Simulation summary

Crystal & Symmetry & System & Method & Remark & Result \\
\hline
PtGeTe & Pca21 & - & HSE06 hybrid DFT & - & calculated smallest direct gap 0.841 eV \\
intermetallic Pd$_2$CuIn & No. 139 & (100) surface plane, 10.1 Å thick film & r2SCAN meta-GGA & - & surface energy 1.44 J/m² \\
Rh4Co & C2/m & - & DFT (PBEsol) & - & density of states within about 0.2 eV of the Fermi level 1.345 states/eV per atom; spin polarisation near the Fermi level -2.73 %; largest spin moment on one atom 1.583 μB \\
SnPtGe (tin platinum germanide) & No. 216 & neutral germanium-on-tin antisite defect, 24-atom supercell & r2SCAN meta-GGA & - & density of states within about 0.4 eV of the Fermi level 0.364 states/eV per atom \\
ScRu3Sn2 & P-3m1 & (10-10) surface, 3.9 Å film & r2SCAN meta-GGA & - & mean distance to the nearest neighbour 2.491 Å; distance between the film's outermost nuclei 4.424 Å; shortest distance between two atoms 2.296 Å \\
PdN$_2$O$_6$ & - & neutral oxygen vacancy (site 1 of 3) in a sheet, 36-atom supercell & r2SCAN meta-GGA & doubtful & electron affinity 5.35 eV \\
intermetallic ZrNiCuAl & No. 216 & substitutional lead on the aluminum site, 1 of 8 replaced & DFT (PBEsol) & doubtful & substitution energy 1.28 eV \\
ThHfCa$_{2}$Br$_{12}$ & Pmm2 & point defect V$_\text{Br}$[0] (site 8 of 8), 32-atom host supercell & r2SCAN+rVV10 & - & net spin moment of the cell 0.999 μB; largest spin moment on one atom 0.227 μB \\